Simulation summary

DFT (r2SCAN) predicts that Ag2CdSiS2Se2 in C2, No. 5 has an effective mass of electrons of 0.17 m0. PET-OMat-S (machine-learned potential) gives Ga4PAsSb2 in Cm an elastic Debye temperature θD of 281.6 K. hybrid DFT (HSE06) gives BaHg2P2 in P-3m1 (on the lattice of RaHg2P2) a density of states within about 0.2 eV of the Fermi energy of 0.031 states/eV per atom. SOGGA11-X predicts that LiAlO2 in Cm, No. 8 has a calculated band gap of 7.22 eV.